DFT (r2SCAN) gives a pair made of a Ge vacancy defect and an O vacancy defect (Vac$_{\mathrm{Ge}}$–Vac$_{\mathrm{O}}$) in alpha-quartz GeO$_2$ (charge -2) an O Bader charge (mean of 2 atoms, 4.8 Å from defect centre) of -1.21 e, a QTAIM charge of a single O atom 5.3 Å away from the defect centre of -1.27 e, a QTAIM charge of a single Ge atom 5.3 Å away from the defect centre of 2.56 e, a QTAIM charge of a single Ge atom 5.8 Å away from the defect centre of 2.49 e, a QTAIM charge of a single O atom 6.3 Å away from the defect centre of -1.26 e and a QTAIM charge of a single O atom 6.4 Å away from the defect centre of -1.23 e.

DFT (r2SCAN) predicts that a pair made of Ga substituting for Mg and an O vacancy defect (Ga$_{\mathrm{Mg}}$–Vac$_{\mathrm{O}}$) in MgO (charge +1, atom: O with 5 Mg at 2.09 to 2.12 Å and 1 Ga at 2.13 Å, 2.1 Å from the defect) has a net Bader charge on O in the ground state of -1.60 e and a Δq$_{Bader}$(O) relative to the pristine bulk of 0.07 e.